Computed values

| formula | space group | case | theory | remark | surface energy [J/m²] |
|---|---|---|---|---|---|
| Nb2Ru6B | No. 225 | (1 1 1)-oriented surface, 9.1 Å thick film | BEEF-vdW | doubtful: it includes the strain energy of another functional's geometry | 2.7 |